Calculated properties

a GaNi2Mg(210) slab (Fm-3m, no. 225) (spin polarization neglected) was studied in DFT-r2SCAN, where its surface energy equals 1.64 J m-2.
a SnAlAgSe4(110) slab (Imma, no. 74) was studied in DFT-r2SCAN (remark: may be polar), where its surface energy equals 0.39 J m-2.
Within DFT-r2SCAN, the (10-3) surface plane of calcium strontium orthosilicate (SrCaSiO4) (P2_1/c, no. 14) is found to have a surface energy of 0.94 J m-2.
Within DFT-r2SCAN, the (001) surface of Ba3Y2MoO9 (Immm) is found to have a surface energy of 1.07 J m-2.
Within r2SCAN+rVV10, the (110) surface of Rb2Cd2BrCl5 (Pmc21) is found to have a surface energy of 0.37 J m-2.
Within DFT-r2SCAN, the (11-21) surface of MgCu2Be3 (P6/mmm) is found to have a surface energy of 1.88 J m-2.
a Hf4Sc3N8(001) slab (C2/m, no. 12) was studied in DFT-r2SCAN, where its surface energy equals 1.36 J m-2.
a pyrochlore calcium pyroniobate(111) slab was studied in DFT-r2SCAN, where its surface energy equals 1.36 J m-2.